Calculations on ThMoTe2O9 (C2/c) with r2SCAN yield a calculated SOC-corrected minimum direct gap of 3.62 eV.
With r2SCAN+rVV10, we obtain for Cs3BiU2S9 (P-3m1) a calculated SOC-corrected minimum direct gap of 0.43 eV.
Calculations on BiY<sub>2</sub>K<sub>3</sub>O<sub>6</sub> (C2/m) with r2SCAN yield a calculated SOC-corrected minimum direct gap of 3.21 eV.
With r2SCAN+rVV10, we obtain for InBiAg<sub>2</sub>S<sub>4</sub> (Pmn2<sub>1</sub>) a calculated SOC-corrected minimum direct gap of 1.31 eV.